compound  system  method  remark  result
bare amorphous Al2O3  surface Al atom (bonded to 4 O, and to Cl of the adsorbate; 1.0 Å below the adsorbate-free surface's top heavy atom) beside reacted AlMe2Cl (split into C2H6Al (on Al and O) and Cl (on Al)), coverage 0.90 per nm²  r²SCAN ΔSCF on r²SCAN+rVV10 geometries  its lab check passed, but had no case like this; one small patch, and a learned potential made the glass; its calibration, in a metal, may not carry over; other products may be lower  binding energy E<sub>b</sub> of the aluminum 2p3/2 level with respect to the vacuum level of the surface without adsorbates (calibrated to one measured line) 80.39 eV
bare RuAl(110)  surface Al atom (bonded to 6 Ru, and to 2 O of the adsorbate; 0.2 Å above the adsorbate-free surface's top heavy atom) beside reacted O2 (split into 2 × O (on Al and Ru)), coverage 1.00 per nm²  RPBE ΔSCF on r²SCAN+rVV10 geometries  its lab check passed, but had no case like this; its calibration, in a metal, may not carry over; other products may be lower  aluminum 2p3/2 electron binding energy below the Fermi level after calibration against a single experimental peak 72.50 eV